HSE06 predicts that a Cl_Si center in elemental silicon-I (charge +2, spin 1/2, about C2v symmetry, nucleus: Si with 4 Si at 2.35 to 2.36 Å, 5.68 Å from the atom with the most spin, mean of 4 alike) (remark: the isotropic part lacks core polarization) has a Fermi-contact hyperfine coupling a for silicon-29 of -13.7 MHz and a ²⁹Si dipolar hyperfine coupling T (A∥ = a_iso + 2T) of -0.98 MHz.

DD-PBE0 on HSE06 geometries gives a Si_C center in 4H-carborundum (4H polytype, charge +1, spin 1/2, on the quasi-cubic site of C, about C1 symmetry, nucleus: Si with 3 C at 1.85 to 1.87 Å and 1 Si at 2.22 Å, 2.22 Å from the atom with the most spin) (remark: the isotropic part lacks core polarization) a Fermi-contact hyperfine coupling a for silicon-29 of -2.83 MHz and a ²⁹Si dipolar hyperfine coupling T (A∥ = a_iso + 2T) of -17.3 MHz.